Computed values

- wurtzite AlN co-doped with Li (12.5% of cation sites) and P (12.5% of cation sites), zero stress, one Al36Li6P6N48 special quasirandom structure (SQS): r²SCAN+rVV10 effective coordination of Al atoms 3.7, mean bond distance of Al to its bonded neighbours 1.870 Å, effective coordination of P atoms 3.8, mean bond distance of P to its bonded neighbours 1.671 Å, effective coordination of Li atoms 3.6, mean bond distance of Li to its bonded neighbours 1.981 Å
- 4:1:1 amorphous In-Ga-Sn oxide (In:Ga:Sn atomic ratio): r²SCAN (remark: a learned potential made the glass; not checked against measurements) mean q_Bader(In) 1.95 e, mean q_Bader(Ga) 1.95 e, mean q_Bader(Sn) 2.54 e, mean q_Bader(O) -1.29 e
- CO* on O-precovered Rh(211), 7.5 O nm⁻², slab cell with a surface area of 1.07 nm²: rev-vdW-DF2 net atoms-in-molecules (AIM) charge of the adsorbate -0.16 e, ΔΦ (after minus before adsorption) 0.28 eV, highest-frequency harmonic mode of the adsorbate 1889 cm⁻¹
- gas-phase DEA pathway of W(CO)2(NH3) with W(CO)2⁻ as the ionic fragment and NH3 as the neutral fragment: ωB97M-V//ωB97X-D3(BJ) (remark: not checked against measurements; spin-contaminated) Eth (thermochemical, 0 K) -0.07 eV
- gas-phase reaction Rh(Me-amd)(C2H4)2 + H2 → RhH(C2H4)2 + HMe-amd, Me-amd: N,N'-dimethylacetamidinato: r²SCAN-D4//PBE0-D3(BJ) (remark: not checked against measurements; the saddle lies below the separated products; oxidative addition wasn't searched) single-step enthalpy of the transition state relative to separated reactants at 298 K 59.2 kJ/mol
- the reaction SiCl* + H* → HCl* + Si* on Si-terminated ZrSi2(021) (axes c < a < b): RPBE//rev-vdW-DF2 reaction barrier referenced to the separately adsorbed reactants 1.87 eV
- Cu–Xe pair (neutral atoms, isolated), lowest-energy electronic state found: scalar-relativistic r²SCAN highest occupied molecular orbital (HOMO) energy at r = 0.7 Å -1.99 eV, highest occupied molecular orbital (HOMO) energy at r = 0.8 Å -2.00 eV, highest occupied molecular orbital (HOMO) energy at r = 0.9 Å -2.26 eV, highest occupied molecular orbital (HOMO) energy at r = 1 Å -2.56 eV, highest occupied molecular orbital (HOMO) energy at r = 1.1 Å -2.85 eV, highest occupied molecular orbital (HOMO) energy at r = 1.2 Å -3.09 eV
- aqueous cleavage of the Si-H bond of Si(SiH3)(CH3)(OH)-H (a cluster model of silicon with carbon) by OH⁻, with 3 extra explicit water molecules and 1 M etchant, via an associative route: ωB97M-V/SMD//B3LYP-D4 (remark: this method missed its lab check) gas-phase electronic contribution to the activation free energy at 25 °C 50.4 kJ/mol, implicit solvation contribution to the free energy barrier at 25 °C 3.3 kJ/mol, zero-point correction to the Gibbs free energy barrier at 25 °C -8.7 kJ/mol, thermal contribution to the activation enthalpy (excluding zero-point energy) at 25 °C -4.9 kJ/mol, −TΔ‡S (25 °C) 13.6 kJ/mol
- gaseous Al(Me-amd), name: (N,N'-dimethylacetamidinato)aluminium: ωB97X-D3(BJ) vibrational zero-point energy 3.573 eV
- a-InGaZnO4 model prepared by cooling at 3 K/ps, O atom (neighbours Zn at 1.88 Å (which has 4 O), Ga at 1.93 Å (5 O), Zn at 1.93 Å (4 O)), pristine structure from quench run 3: r²SCAN ΔSCF (remark: not checked against measurements; a learned potential made the glass) O 1s XPS binding energy shift vs. the mean over O atoms in the defect-free film -0.42 eV
- Li–F pair (neutral atoms, isolated), lowest-energy state found, classical scattering from the repulsive branch, as a function of c.m. collision energy: scalar-relativistic CCSD(T) (remark: not checked against measurements) diffusion cross-section Q⁽¹⁾ at E = 100 eV 0.965 Å², diffusion cross-section Q⁽¹⁾ at E = 300 eV 0.392 Å²
- He–In pair (neutral atoms, isolated), lowest state found, E(AB) − E(A) − E(B): scalar-relativistic PBE0 (remark: not checked against measurements) energy relative to the separated atoms at R = 1.3 Å 6.789 eV, energy relative to the separated atoms at R = 1.4 Å 4.673 eV, energy relative to the separated atoms at R = 1.5 Å 3.267 eV, energy relative to the separated atoms at R = 1.6 Å 2.315 eV, energy relative to the separated atoms at R = 1.8 Å 1.198 eV, energy relative to the separated atoms at R = 2 Å 0.631 eV